DFT results

compound; system; functional; remark; result
HfO2:Ba (Pca2₁, 6.25% cation-site substitution, 3.12% of O sites vacant for charge balance); σ = 0, Hf30Ba2O62 SQS (one configuration), lowest path found for P reversal of 32 f.u., no constraint on the path; r2SCAN+rVV10; -; "saddle-point volume per cation site 33.46 Å³; theoretical energy band gap (at the transition state) 4.49 eV"
single aluminum adatom on the aluminum-terminated (111) face of CsCl-structured NiAl; ideal surface with the energetically preferred termination; PBEsol + transition-state theory with r2SCAN vibrations; "the same calculation in r2SCAN missed its lab check on pure metals' adatoms; this ideal face wouldn't be stable in equilibrium"; "common logarithm of the diffusion coefficient of the individual defect in cm²/s at 300 °C -7.9; log10 surface mass diffusivity δD [cm³/s], stoichiometric crystal, 100 °C -24.9; log10 surface mass diffusivity δD [cm³/s], stoichiometric crystal, 300 °C -19.4; log10 surface mass diffusivity δD [cm³/s], stoichiometric crystal, 400 °C -17.9"